DFT results

According to HSE06, the (110) facet of rock salt gallium(II) telluride (10.2-Å-thick slab) has a calculated band gap of 0.00 eV. As measured, bulk GaTe (monoclinic, C2/m) has a band gap of 1.8 eV (direct).
At the HSE03 level, the (010) surface of Sc5HfN6 (C2/m) (9.5 Å film) shows a calculated band gap of 0.00 eV.
According to HSE06, a (10-10) thin film of CoPt (thickness ≈ 9 Å, Ni substituted for the outermost Pt) has a calculated band gap of 0.00 eV.
According to r2SCAN, Ni2AsSe2 (P63/mmc) has a calculated band gap of 0.00 eV.